Relaxed structures from a DFT study of a Si dangling bond (backed by two O and one Si) near the interface of SiO2 on Si0.75Ge0.25(110) strained to Si

They can include metastable forms and reference structures, such as a clean host or a free molecule. Learned potentials proposed many of the starting structures, and made any amorphous part.

A reaction's end (ClGe24H7O74Si128), relaxed in r2SCAN:
234
Lattice="10.8886 0 0 0 11.5491 0 -0.1192 0.8476 31.2664" pbc="T T T"
Si 1.489 4.055 0.541
Si 1.519 0.293 0.619
Si 7.947 2.118 0.636
Si 7.971 6.047 0.644
Si 1.469 7.867 0.61
Si 2.846 5.985 0.699
Si 2.74 9.845 0.686
Si 6.63 0.185 0.849
Si 2.906 2.183 0.776
Si 6.7 4.095 0.836
Si 6.714 8.004 0.828
Si 8.079 9.911 0.796
Si 0.016 0.267 2.494
Si 9.505 2.163 2.454
Si 0.017 4.085 2.452
Si 9.507 5.997 2.462
Ge 0.03 7.922 2.542
Si 9.546 9.891 2.609
Si 4.028 6.021 2.719
Si 3.995 9.875 2.68
Si 5.351 0.22 2.777
Si 4.057 2.158 2.784
Ge 5.409 4.098 2.801
Ge 5.401 7.968 2.782
Si 1.25 0.241 4.529
Si 8.168 2.164 4.456
Si 1.294 4.131 4.477
Si 8.211 6.019 4.484
Si 6.794 0.26 4.605
Ge 2.621 2.171 4.636
Si 6.868 4.103 4.644
Si 2.674 6.019 4.605
Si 1.308 7.917 4.587
Ge 2.654 9.873 4.621
Ge 8.194 9.875 4.589
Si 6.833 7.919 4.658
Si 9.51 6.064 6.45
Si -0.026 0.22 6.494
Si 5.47 0.233 6.546
Ge 9.479 2.144 6.465
Ge -0.01 4.126 6.478
Si 5.483 4.119 6.54
Si 4.095 6.017 6.497
Si -0.014 7.956 6.526
Si 4.095 9.874 6.545
Ge 4.089 2.183 6.574
Si 5.446 7.947 6.557
Si 9.524 9.865 6.561
Ge 8.139 6.04 8.405
Si 1.355 7.974 8.448
Ge 1.361 0.246 8.452
Si 6.807 0.245 8.473
Si 2.717 2.199 8.512
Si 8.143 2.167 8.453
Si 1.35 4.085 8.459
Si 6.793 4.079 8.473
Ge 2.732 6.028 8.46
Si 6.766 7.984 8.508
Si 2.753 9.854 8.48
Si 8.161 9.877 8.475
Si 4.031 2.184 10.441
Si 9.51 2.168 10.377
Si 0.007 4.068 10.387
Ge 5.437 4.104 10.437
Ge 9.563 6.044 10.375
Si 4.099 6.065 10.41
Si 0.038 8.001 10.398
Si 4.057 9.846 10.445
Si 9.534 9.882 10.383
Si -0.013 11.801 10.42
Ge 5.425 11.799 10.427
Si 5.448 7.969 10.462
Si 8.157 2.177 12.306
Si 1.345 4.087 12.323
Ge 2.706 6.048 12.332
Ge 8.18 9.885 12.347
Si 1.371 11.79 12.34
Si 2.705 2.173 12.371
Si 6.805 4.078 12.388
Ge 8.153 6.039 12.356
Si 1.34 8.004 12.363
Si 6.764 7.978 12.419
Si 2.737 9.886 12.394
Si 6.798 11.822 12.383
Ge 9.552 2.205 14.235
Si 4.086 2.16 14.276
Si 0.03 4.145 14.26
Si 5.457 4.061 14.31
Ge 4.129 6.053 14.314
Si 9.553 6.054 14.272
Si -0.002 7.967 14.293
Si 9.515 9.852 14.318
Ge 0.043 11.768 14.329
Si 5.453 11.817 14.314
Si 5.457 8.019 14.389
Si 4.066 9.91 14.364
Si 1.473 4.094 16.114
Si 2.79 2.165 16.218
Si 6.786 4.081 16.239
Si 2.749 6.026 16.242
Ge 8.12 6.05 16.174
Si 8.116 9.893 16.195
Si 6.809 11.824 16.241
Ge 8.249 2.186 16.263
Ge 1.331 7.968 16.29
Si 2.737 9.912 16.34
Si 1.379 11.838 16.322
Si 6.726 8.008 16.391
Si 0.218 4.174 18.037
Si 9.558 5.928 18.034
Si 9.415 10.001 18.112
Si 4.122 2.188 18.159
Si 9.698 2.314 18.188
Si 5.48 4.095 18.195
Si 4.072 5.973 18.173
Si 10.694 7.989 18.163
Si 5.467 11.82 18.171
Si 4.052 9.985 18.323
Si 0.007 11.802 18.264
Si 5.308 7.937 18.377
H 3.216 2.167 19.346
O 8.614 5.484 19.314
O 8.68 2.743 19.419
O 1.097 4.291 19.445
O 8.387 10.242 19.375
O 6.411 4.073 19.566
O 3.17 5.928 19.553
O 0.868 11.531 19.644
O 6.302 11.793 19.597
O 3.236 10.392 19.707
Si 7.985 4.122 19.928
O 6.03 7.645 19.855
Si 1.956 5.286 20.391
Si 0.501 7.926 20.361
Si 7.358 10.891 20.421
Si 1.88 10.657 20.564
O 1.055 6.519 20.932
O 1.347 9.168 20.919
Cl 9.479 8.116 21.08
O 6.667 9.704 21.282
Si 6.052 8.207 21.369
O 8.251 4.182 21.497
O 8.062 11.886 21.488
O 2.49 4.477 21.665
O 2.07 11.459 21.938
O 4.574 8.327 22.041
O 6.867 7.219 22.393
O 3.125 2.1 22.633
O 4.947 4.011 22.578
Si 3.357 3.694 22.75
Si 7.661 0.844 22.971
O 6.564 2.009 22.957
Si 8.709 4.597 22.97
H 9.727 9.815 22.956
O 10.473 10.432 22.959
H 10.078 11.308 23.036
O 9.108 6.155 23.136
Si 2.117 0.958 23.168
O 9.985 3.724 23.419
O 0.692 1.641 23.588
Si 6.063 3.403 23.596
Si 7.992 7.25 23.579
O 9.028 1.292 23.7
Si 4.372 8.389 23.653
O 8.31 8.849 23.769
O 7.019 11.181 23.785
O 7.372 4.312 23.855
Si 10.219 2.299 24.145
O 3.115 9.288 24.06
O 4.098 6.886 24.216
O 2.92 4.075 24.27
O 5.723 9.006 24.328
H 0.276 10.087 24.419
Si 7.144 9.753 24.489
O 2.661 11.772 24.5
O 5.318 3.235 25.029
O 7.704 6.82 25.129
Si 2.368 10.284 25.11
O 0.804 9.967 25.245
Si 3.887 3.795 25.554
Si 3.578 6.681 25.745
O 10.114 2.517 25.751
O 1.974 6.896 25.834
O 7.529 10.015 26.03
O 10.235 7.105 26.099
O 9.017 4.841 26.327
O 4.019 5.224 26.302
Si 8.765 6.441 26.305
O 3.256 2.675 26.508
O 4.321 7.817 26.604
O 2.98 10.103 26.603
H 6.362 12.224 26.571
Si 9.455 3.41 26.94
Si 0.759 7.04 26.887
Si 6.688 10.902 27.111
Si 4.057 9.201 27.392
O 5.38 10.08 27.495
O 8.139 2.743 27.622
O 8.14 7.018 27.673
O 1.394 1.309 27.779
O 0.98 8.321 27.835
Si 2.656 2.293 27.943
O 0.83 5.789 27.901
O 10.486 3.572 28.179
O 7.509 11.035 28.489
O 9.904 12.066 28.565
O 2.177 3.653 28.69
O 9.671 9.464 28.706
O 3.744 1.497 28.842
Si 0.783 4.472 28.805
O 7.431 4.907 28.936
O 3.748 8.725 28.915
Si 7.478 3.308 28.993
Si 7.43 6.507 29.019
Si 0.35 9.185 29.024
Si 0.579 12.124 28.958
O 5.946 2.823 29.082
O 5.909 7.066 29.104
O 1.129 10.608 29.118
Si 8.963 10.865 29.111
Si 4.806 2.06 29.921
Si 4.75 7.891 29.886
O 8.328 2.855 30.311
O 8.323 6.955 30.308
O 0.717 1.332 30.385
O 0.538 4.833 30.366
O 0.485 8.495 30.482
O 3.825 6.86 30.724
O 8.906 10.921 30.722
O 5.507 0.892 30.789
H 3.572 10.721 30.82
O 4.003 3.053 30.914
O 5.504 8.944 30.855
H 5.62 4.983 30.976

A reaction's end (ClGe24H7O74Si128), relaxed in r2SCAN:
234
Lattice="10.8886 0 0 0 11.5491 0 -0.1192 0.8476 31.2664" pbc="T T T"
Si 1.506 0.331 0.623
Si 7.941 2.159 0.631
Si 1.499 4.07 0.582
Si 7.977 6.08 0.626
Si 1.463 7.903 0.643
Si 2.846 6.027 0.665
Si 2.731 9.883 0.694
Si 2.916 2.203 0.799
Si 6.695 4.136 0.828
Si 6.718 8.035 0.836
Si 8.075 9.942 0.799
Si 6.631 0.22 0.852
Si 0.011 0.301 2.501
Si 9.501 2.199 2.453
Si 0.019 4.118 2.478
Si 9.503 6.026 2.459
Ge 0.021 7.952 2.562
Si 9.544 9.924 2.611
Si 4.025 6.044 2.696
Si 3.993 9.903 2.683
Si 5.355 0.242 2.783
Si 4.065 2.179 2.8
Ge 5.411 4.126 2.8
Ge 5.396 7.991 2.783
Si 1.245 0.268 4.533
Si 8.164 2.191 4.455
Si 1.292 4.158 4.495
Si 8.206 6.044 4.484
Si 6.794 0.284 4.611
Ge 2.618 2.197 4.644
Si 6.864 4.129 4.647
Si 2.674 6.045 4.593
Si 1.305 7.942 4.598
Ge 2.65 9.899 4.624
Ge 8.191 9.898 4.592
Si 6.827 7.943 4.659
Si 10.856 0.242 6.496
Si 5.463 0.254 6.547
Ge 9.473 2.167 6.466
Ge -0.017 4.148 6.489
Si 5.476 4.141 6.541
Si 4.088 6.04 6.491
Si 9.502 6.086 6.453
Si -0.02 7.976 6.534
Si 4.087 9.896 6.548
Ge 4.083 2.204 6.582
Si 5.439 7.969 6.558
Si 9.519 9.885 6.566
Si 8.132 2.186 8.45
Ge 8.128 6.059 8.406
Ge 1.351 0.264 8.455
Si 6.798 0.262 8.471
Si 2.707 2.217 8.518
Si 1.342 4.104 8.465
Si 6.781 4.098 8.475
Ge 2.724 6.047 8.457
Si 1.346 7.992 8.456
Si 6.755 8.003 8.51
Si 2.744 9.871 8.484
Si 8.152 9.894 8.481
Si 4.019 2.198 10.447
Si 9.498 2.184 10.372
Si -0.007 4.084 10.388
Ge 5.424 4.12 10.438
Si 4.086 6.082 10.411
Ge 9.549 6.059 10.378
Si 0.024 8.015 10.404
Si 4.044 9.86 10.45
Si 9.521 9.896 10.394
Si -0.027 11.815 10.42
Ge 5.412 11.812 10.421
Si 5.437 7.984 10.463
Si 8.141 2.188 12.298
Si 1.329 4.1 12.322
Ge 2.688 6.061 12.331
Si 1.353 11.8 12.339
Si 2.684 2.184 12.373
Si 6.79 4.09 12.389
Ge 8.141 6.05 12.363
Si 1.319 8.016 12.372
Si 6.751 7.988 12.42
Si 2.718 9.895 12.398
Ge 8.168 9.895 12.365
Si 6.785 11.831 12.372
Ge 9.534 2.214 14.224
Si 4.062 2.169 14.278
Si 5.434 4.068 14.306
Si 0.017 4.15 14.26
Ge 4.109 6.061 14.313
Si 9.54 6.062 14.282
Si -0.017 7.978 14.311
Ge 0.025 11.776 14.327
Si 5.422 11.825 14.284
Si 5.438 8.026 14.385
Si 4.045 9.915 14.369
Si 9.495 9.861 14.351
Si 1.462 4.09 16.111
Si 2.786 2.163 16.236
Ge 8.217 2.19 16.239
Si 6.755 4.085 16.236
Si 2.731 6.028 16.242
Ge 8.102 6.041 16.182
Si 8.071 9.91 16.227
Si 6.769 11.835 16.201
Ge 1.323 7.974 16.305
Si 1.361 11.844 16.316
Si 6.704 8.005 16.385
Si 2.724 9.923 16.357
Si 0.21 4.159 18.033
Si 9.548 5.925 18.038
Si 9.411 9.984 18.12
Si 4.128 2.176 18.183
Si 9.668 2.314 18.155
Si 5.456 4.103 18.2
Si 4.042 5.978 18.178
Si 10.659 7.991 18.15
Si -0.019 11.81 18.248
Si 5.481 11.805 18.153
Si 5.287 7.937 18.363
Si 4.035 9.992 18.352
O 8.613 5.489 19.329
H 3.222 2.149 19.37
O 8.636 2.741 19.371
O 1.132 4.211 19.419
O 6.466 11.733 19.48
O 6.392 4.1 19.567
O 3.134 5.943 19.552
O 8.544 10.079 19.552
O 0.867 11.571 19.617
O 3.219 10.392 19.742
O 6.062 7.646 19.813
Si 7.97 4.121 19.911
Si 1.905 5.287 20.36
Si 0.312 7.939 20.39
Si 7.42 10.856 20.432
Si 1.83 10.655 20.551
O 0.885 6.467 20.758
H 9.231 8.804 20.778
O 1.231 9.188 20.853
O 9.734 8.045 21.106
Si 6.086 8.181 21.335
O 6.651 9.702 21.267
O 8.258 4.122 21.476
O 8.097 11.867 21.492
O 2.448 4.568 21.692
O 4.617 8.239 22.028
O 1.959 11.429 21.96
O 6.966 7.211 22.312
O 3.037 2.135 22.538
O 4.921 3.985 22.547
Si 3.32 3.717 22.73
O 6.6 2.01 22.912
Si 8.695 4.566 22.942
Si 7.686 0.824 22.975
O 9.163 6.128 23.028
Si 2.081 0.981 23.146
H -0.082 6.687 23.227
O 9.95 3.699 23.445
Si 8.101 7.293 23.481
Cl 0.971 7.413 23.459
O 0.687 1.656 23.629
Si 6.057 3.386 23.551
Si 4.435 8.358 23.639
O 8.402 8.889 23.655
O 9.004 1.268 23.768
O 7.336 4.353 23.809
O 6.981 11.168 23.755
O 3.213 9.331 24.003
Si 10.196 2.267 24.175
O 2.942 4.066 24.277
O 4.093 6.892 24.253
O 5.819 8.929 24.275
Si 7.219 9.732 24.418
O 2.743 11.838 24.46
H 0.448 9.339 24.575
O 0.814 10.168 24.908
O 5.329 3.179 24.989
O 7.862 6.865 25.048
Si 2.417 10.336 24.999
Si 3.93 3.786 25.545
O 10.113 2.519 25.779
Si 3.678 6.679 25.812
O 7.6 9.977 25.968
O 2.09 6.827 26.073
O 10.322 7.121 26.178
O 9.06 4.87 26.323
O 4.162 5.21 26.29
Si 8.83 6.474 26.294
H 6.641 0.744 26.474
O 3.269 2.711 26.532
O 2.913 10.065 26.523
O 4.432 7.864 26.599
Si 9.457 3.43 26.947
Si 0.815 7.036 27.026
Si 6.775 10.936 27.001
O 5.338 10.284 27.243
Si 4.098 9.286 27.302
O 8.121 2.793 27.619
O 8.131 7.043 27.632
O 1.38 1.344 27.794
O 1.027 8.374 27.889
Si 2.648 2.325 27.957
O 0.766 5.846 28.096
O 10.476 3.577 28.199
O 7.496 10.957 28.446
O 9.879 12.081 28.563
O 2.164 3.682 28.709
O 9.686 9.476 28.707
O 3.728 1.523 28.862
Si 0.751 4.457 28.883
O 7.407 4.953 28.931
O 3.849 8.878 28.854
Si 7.459 3.354 28.989
Si 7.432 6.553 28.994
Si 0.552 12.168 28.971
O 5.93 2.858 29.079
O 5.92 7.135 29.089
Si 0.359 9.229 29.063
Si 8.946 10.864 29.097
O 1.118 10.659 29.155
Si 4.801 2.089 29.928
Si 4.763 7.979 29.852
O 8.313 2.899 30.303
O 8.326 6.994 30.287
O 0.683 1.381 30.397
O 0.492 4.752 30.452
O 0.467 8.54 30.521
O 3.779 6.965 30.65
O 8.873 10.938 30.705
O 5.514 0.921 30.789
H 3.561 10.748 30.825
O 4.007 3.08 30.931
O 5.512 8.994 30.863
H 5.602 5.033 30.978

A reaction's end (ClGe24H7O74Si128), relaxed in HSE06:
234
Lattice="10.8886 0 0 0 11.5491 0 -0.1192 0.8476 31.2664" pbc="T T T"
Si 1.525 0.291 0.647
Si 1.491 4.054 0.55
Si 1.471 7.87 0.629
Si 7.947 2.127 0.658
Si 2.845 5.988 0.706
Si 7.97 6.051 0.654
Si 2.743 9.845 0.715
Si 2.908 2.184 0.795
Si 6.71 8.004 0.845
Si 8.067 9.915 0.806
Si 6.627 0.195 0.865
Si 6.7 4.101 0.853
Si 0.012 0.27 2.509
Si 9.505 2.168 2.47
Si 0.015 4.089 2.458
Si 9.505 5.998 2.47
Ge 0.025 7.924 2.555
Si 9.543 9.896 2.613
Si 4.025 6.022 2.727
Si 3.997 9.878 2.702
Si 5.349 0.222 2.792
Si 4.061 2.161 2.798
Ge 5.411 4.103 2.818
Ge 5.398 7.968 2.799
Si 1.245 0.243 4.538
Si 8.167 2.166 4.464
Si 1.293 4.136 4.48
Si 8.213 6.021 4.491
Si 6.795 0.264 4.614
Ge 2.617 2.175 4.643
Si 2.673 6.022 4.611
Si 1.308 7.919 4.597
Ge 2.652 9.877 4.638
Ge 8.194 9.878 4.594
Si 6.873 4.107 4.658
Si 6.836 7.918 4.669
Si 10.861 0.22 6.5
Ge 9.479 2.146 6.47
Ge -0.011 4.129 6.482
Si 5.485 4.123 6.545
Si 4.096 6.02 6.497
Si 9.511 6.069 6.452
Si -0.014 7.959 6.531
Si 5.472 0.235 6.552
Ge 4.091 2.186 6.578
Si 5.446 7.949 6.563
Si 4.099 9.876 6.553
Si 9.525 9.866 6.565
Ge 8.138 6.044 8.404
Si 1.356 7.979 8.447
Ge 1.363 0.247 8.453
Si 6.81 0.246 8.474
Si 2.717 2.203 8.513
Si 8.142 2.169 8.454
Si 1.351 4.087 8.46
Si 6.793 4.081 8.474
Ge 2.732 6.031 8.459
Si 6.765 7.989 8.511
Si 2.756 9.854 8.483
Si 8.161 9.879 8.475
Si 4.03 2.186 10.439
Si 9.51 2.17 10.373
Si 0.008 4.067 10.384
Ge 5.435 4.106 10.434
Ge 9.567 6.047 10.37
Si 4.101 6.07 10.406
Si 0.04 8.007 10.394
Si 4.058 9.845 10.444
Si 9.535 9.884 10.379
Si -0.014 11.803 10.417
Ge 5.424 11.8 10.424
Si 5.449 7.972 10.462
Si 8.157 2.179 12.297
Si 1.347 4.088 12.317
Ge 2.704 6.052 12.326
Ge 8.18 9.887 12.343
Si 1.373 11.79 12.33
Si 2.702 2.173 12.363
Si 6.807 4.079 12.381
Ge 8.154 6.041 12.351
Si 1.34 8.01 12.355
Si 6.764 7.98 12.416
Si 2.738 9.888 12.388
Si 6.799 11.825 12.377
Ge 9.557 2.207 14.221
Si 4.087 2.161 14.262
Si 0.034 4.149 14.252
Si 5.455 4.06 14.295
Ge 4.131 6.056 14.304
Si 9.558 6.057 14.262
Si 0 7.97 14.283
Si 9.515 9.85 14.314
Ge 0.045 11.767 14.316
Si 5.452 11.819 14.302
Si 5.457 8.025 14.383
Si 4.067 9.913 14.354
Si 1.48 4.093 16.101
Si 2.796 2.166 16.202
Ge 8.25 2.187 16.246
Si 6.79 4.081 16.213
Si 2.752 6.026 16.231
Ge 8.117 6.054 16.158
Si 8.114 9.894 16.191
Si 6.81 11.824 16.224
Ge 1.332 7.969 16.277
Si 2.737 9.915 16.324
Si 1.385 11.841 16.302
Si 6.723 8.012 16.384
Si 0.223 4.179 18.021
Si 9.559 5.927 18.015
Si 4.134 2.186 18.135
Si 10.689 7.99 18.146
Si 9.42 10.006 18.102
Si 9.706 2.318 18.165
Si 5.491 4.09 18.166
Si 4.08 5.964 18.157
Si 0.013 11.808 18.237
Si 5.47 11.814 18.151
Si 4.046 9.988 18.307
Si 5.299 7.937 18.368
H 3.229 2.175 19.322
O 8.624 5.475 19.294
O 8.698 2.742 19.401
O 1.092 4.302 19.431
O 8.415 10.254 19.379
O 6.425 4.063 19.528
O 3.189 5.893 19.538
O 0.876 11.55 19.614
O 6.31 11.775 19.569
O 3.231 10.4 19.688
O 6.013 7.651 19.845
Si 7.993 4.116 19.903
Si 0.505 7.932 20.338
Si 1.963 5.285 20.375
Si 7.364 10.89 20.408
Si 1.875 10.671 20.538
O 1.086 6.537 20.902
O 1.334 9.187 20.883
Cl 9.493 8.095 21.066
O 6.675 9.698 21.259
Si 6.055 8.207 21.36
O 8.244 4.175 21.472
O 8.043 11.892 21.481
O 2.475 4.48 21.659
O 2.042 11.465 21.919
O 4.587 8.329 22.044
O 6.872 7.22 22.38
O 3.083 2.1 22.616
O 4.923 3.985 22.565
Si 3.333 3.686 22.741
Si 8.686 4.585 22.948
Si 7.645 0.831 22.967
O 6.553 1.998 22.967
H 9.732 9.769 23.022
O 10.465 10.398 23.017
O 9.096 6.138 23.118
H 10.059 11.265 23.096
Si 2.085 0.955 23.155
O 9.946 3.7 23.411
O 0.664 1.632 23.588
Si 6.042 3.393 23.585
Si 7.992 7.24 23.569
O 9.009 1.264 23.711
Si 4.381 8.386 23.653
O 7.341 4.317 23.822
O 8.312 8.837 23.757
O 6.998 11.159 23.76
Si 10.191 2.284 24.146
O 3.143 9.307 24.057
O 4.077 6.892 24.214
O 2.91 4.066 24.262
O 5.739 8.975 24.333
H 0.296 10.065 24.444
Si 7.149 9.74 24.476
O 2.641 11.774 24.482
O 5.304 3.232 25.019
O 7.72 6.816 25.122
Si 2.387 10.288 25.109
O 0.834 9.945 25.259
Si 3.875 3.793 25.544
O 10.087 2.516 25.749
Si 3.564 6.68 25.742
O 1.963 6.889 25.846
O 7.552 10.023 26.005
O 10.233 7.097 26.127
O 9.005 4.839 26.334
O 4.011 5.222 26.285
Si 8.762 6.437 26.313
O 3.246 2.68 26.506
O 4.308 7.809 26.605
O 3.02 10.119 26.593
H 6.366 12.215 26.559
Si 9.452 3.414 26.946
Si 0.76 7.043 26.907
Si 6.71 10.896 27.093
Si 4.08 9.2 27.384
O 5.417 10.053 27.475
O 8.149 2.752 27.652
O 8.124 7.013 27.675
O 1.409 1.309 27.81
O 0.983 8.326 27.848
Si 2.665 2.302 27.948
O 0.839 5.805 27.931
O 10.5 3.585 28.165
O 7.536 11.034 28.464
O 9.923 12.063 28.594
O 2.184 3.661 28.687
O 9.686 9.467 28.729
O 3.768 1.522 28.839
Si 0.791 4.476 28.811
O 3.775 8.74 28.911
Si 7.489 3.319 29.021
O 7.44 4.915 28.962
Si 7.429 6.511 29.031
Si 0.363 9.188 29.041
Si 0.595 12.12 28.985
O 5.96 2.838 29.115
O 5.909 7.063 29.12
O 1.143 10.606 29.137
Si 8.971 10.864 29.119
Si 4.811 2.075 29.936
Si 4.753 7.897 29.893
O 8.336 2.872 30.339
O 8.317 6.964 30.32
O 0.731 1.32 30.413
O 0.55 4.819 30.375
O 0.5 8.502 30.498
O 3.814 6.878 30.727
O 8.875 10.917 30.725
O 5.505 0.907 30.808
O 3.994 3.054 30.927
O 5.506 8.939 30.871
H 3.579 10.724 30.852
H 5.615 4.985 30.998

A reaction's end (ClGe24H7O74Si128), relaxed in HSE06:
234
Lattice="10.8886 0 0 0 11.5491 0 -0.1192 0.8476 31.2664" pbc="T T T"
Si 1.514 0.327 0.649
Si 1.503 4.069 0.587
Si 7.974 6.082 0.638
Si 7.942 2.164 0.654
Si 2.847 6.028 0.675
Si 1.467 7.904 0.658
Si 2.735 9.881 0.72
Si 2.919 2.203 0.814
Si 6.695 4.138 0.847
Si 6.714 8.034 0.848
Si 8.064 9.945 0.808
Si 6.628 0.227 0.868
Si 0.008 0.303 2.513
Si 9.502 2.201 2.469
Si 0.018 4.12 2.48
Si 9.501 6.025 2.468
Ge 0.018 7.952 2.572
Si 9.542 9.927 2.614
Si 4.024 6.044 2.706
Si 3.995 9.905 2.703
Si 5.354 0.243 2.798
Si 4.069 2.18 2.812
Ge 5.412 4.129 2.818
Ge 5.394 7.991 2.797
Si 1.242 0.268 4.542
Si 8.164 2.191 4.464
Si 1.291 4.162 4.496
Si 8.209 6.045 4.49
Si 6.796 0.286 4.619
Ge 2.615 2.198 4.65
Si 2.673 6.047 4.599
Si 1.305 7.942 4.606
Ge 2.648 9.901 4.638
Ge 8.191 9.9 4.596
Si 6.869 4.131 4.66
Si 6.831 7.941 4.669
Si 10.855 0.241 6.502
Ge 9.474 2.167 6.47
Si 5.478 4.144 6.546
Ge -0.016 4.15 6.491
Si 4.091 6.042 6.491
Si 9.505 6.09 6.454
Si -0.019 7.978 6.539
Si 5.465 0.254 6.552
Ge 4.086 2.206 6.585
Si 5.44 7.97 6.563
Si 4.092 9.896 6.556
Si 9.52 9.885 6.57
Ge 8.128 6.062 8.405
Ge 1.355 0.263 8.456
Si 6.801 0.263 8.472
Si 2.708 2.219 8.519
Si 8.132 2.187 8.452
Si 1.345 4.105 8.465
Si 6.783 4.099 8.476
Ge 2.726 6.049 8.456
Si 1.348 7.995 8.454
Si 6.756 8.006 8.512
Si 2.748 9.87 8.486
Si 8.152 9.896 8.481
Si 4.019 2.199 10.445
Si 9.499 2.184 10.368
Si -0.004 4.083 10.384
Ge 5.424 4.121 10.436
Si 4.089 6.086 10.407
Ge 9.554 6.061 10.373
Si 0.027 8.02 10.399
Si 4.046 9.858 10.449
Si 9.523 9.897 10.39
Si -0.027 11.816 10.417
Ge 5.412 11.812 10.419
Si 5.44 7.986 10.463
Si 8.144 2.189 12.289
Si 1.331 4.1 12.315
Ge 2.687 6.065 12.325
Si 1.357 11.798 12.331
Si 2.683 2.184 12.366
Si 6.794 4.09 12.382
Ge 8.144 6.051 12.357
Si 1.32 8.021 12.364
Si 6.753 7.99 12.418
Si 2.721 9.896 12.392
Ge 8.171 9.896 12.361
Si 6.788 11.833 12.367
Ge 9.541 2.215 14.211
Si 4.065 2.168 14.264
Si 5.434 4.066 14.291
Si 0.022 4.153 14.251
Ge 4.114 6.063 14.303
Si 9.546 6.064 14.271
Si -0.013 7.98 14.299
Si 9.497 9.859 14.347
Ge 0.029 11.774 14.317
Si 5.424 11.826 14.274
Si 5.441 8.031 14.379
Si 4.048 9.918 14.359
Si 1.473 4.09 16.096
Si 2.794 2.163 16.22
Ge 8.22 2.19 16.224
Si 6.762 4.085 16.211
Si 2.736 6.028 16.232
Ge 8.1 6.046 16.164
Si 8.071 9.91 16.219
Si 6.771 11.834 16.188
Ge 1.327 7.976 16.291
Si 2.728 9.925 16.341
Si 1.369 11.846 16.301
Si 6.702 8.009 16.38
Si 0.216 4.164 18.013
Si 9.551 5.925 18.015
Si 9.678 2.318 18.134
Si 10.657 7.993 18.13
Si 9.413 9.99 18.109
Si 5.484 11.8 18.139
Si 4.14 2.175 18.16
Si 5.47 4.098 18.172
Si 4.053 5.969 18.163
Si -0.014 11.815 18.227
Si 4.03 9.995 18.337
Si 5.28 7.938 18.358
H 3.235 2.158 19.345
O 8.623 5.483 19.304
O 8.659 2.742 19.357
O 1.126 4.221 19.401
O 6.409 4.09 19.53
O 3.157 5.908 19.538
O 8.56 10.093 19.545
O 6.468 11.718 19.462
O 0.867 11.582 19.596
O 3.211 10.403 19.72
O 6.043 7.655 19.811
Si 7.982 4.117 19.887
Si 1.913 5.284 20.342
Si 0.324 7.942 20.365
Si 7.425 10.857 20.421
Si 1.825 10.665 20.53
O 0.919 6.484 20.731
H 9.247 8.797 20.747
O 1.23 9.199 20.822
O 9.749 8.041 21.076
Si 6.086 8.187 21.332
O 6.664 9.699 21.251
O 8.258 4.125 21.452
O 8.082 11.876 21.483
O 2.436 4.561 21.679
O 1.937 11.431 21.944
O 4.624 8.257 22.032
O 6.959 7.216 22.312
O 2.999 2.131 22.524
O 4.899 3.959 22.532
Si 3.3 3.705 22.718
O 6.584 1.999 22.918
Si 8.675 4.562 22.923
Si 7.672 0.817 22.969
O 9.143 6.121 23.022
Si 2.051 0.976 23.134
H 10.787 6.69 23.221
O 9.918 3.688 23.438
Cl 0.947 7.417 23.445
Si 6.038 3.378 23.539
Si 8.088 7.285 23.485
O 0.657 1.646 23.622
Si 4.44 8.367 23.641
O 8.398 8.876 23.658
O 6.974 11.153 23.737
O 8.983 1.259 23.771
O 7.309 4.354 23.776
O 3.228 9.347 24.004
Si 10.172 2.262 24.172
O 2.93 4.057 24.264
O 4.079 6.906 24.25
O 5.826 8.918 24.282
Si 7.222 9.727 24.413
O 2.72 11.84 24.445
H 0.48 9.324 24.56
O 0.829 10.14 24.934
O 5.316 3.188 24.98
Si 2.427 10.341 25.003
O 7.865 6.858 25.052
Si 3.915 3.788 25.533
O 10.093 2.522 25.775
Si 3.661 6.686 25.805
O 7.61 9.991 25.955
O 2.076 6.842 26.064
O 10.315 7.105 26.201
O 9.04 4.865 26.33
O 4.138 5.213 26.271
Si 8.822 6.467 26.305
H 6.622 0.743 26.468
O 3.261 2.714 26.525
O 2.945 10.084 26.519
O 4.418 7.86 26.601
Si 9.456 3.433 26.952
Si 0.814 7.041 27.035
Si 6.785 10.937 26.995
Si 4.111 9.284 27.305
O 5.366 10.26 27.256
O 8.12 7.035 27.64
O 8.137 2.796 27.651
O 1.399 1.34 27.82
O 1.02 8.379 27.896
Si 2.661 2.329 27.958
O 0.799 5.856 28.108
O 10.496 3.596 28.182
O 7.523 10.974 28.426
O 9.902 12.081 28.59
O 2.176 3.685 28.705
O 9.696 9.483 28.731
O 3.756 1.543 28.854
Si 0.769 4.463 28.88
O 3.862 8.876 28.856
Si 7.474 3.36 29.017
O 7.415 4.956 28.954
Si 7.431 6.553 29.008
Si 0.573 12.162 28.995
O 5.948 2.867 29.113
O 5.919 7.127 29.104
Si 0.368 9.231 29.078
Si 8.955 10.871 29.106
O 1.133 10.655 29.172
Si 4.808 2.1 29.941
Si 4.765 7.977 29.861
O 8.325 2.914 30.333
O 8.319 6.997 30.301
O 0.704 1.368 30.421
O 0.514 4.748 30.451
O 0.481 8.545 30.534
O 3.775 6.974 30.66
O 8.846 10.942 30.709
O 5.51 0.933 30.809
O 3.998 3.078 30.939
O 5.514 8.986 30.873
H 3.567 10.749 30.854
H 5.599 5.028 31
